{"formula": "AlCoMnTa", "sg": "No. 216", "case": "(110) plane strained biaxially by +2.4%", "xc": "GAM", "average volume per atom [Å^3/atom]": 13}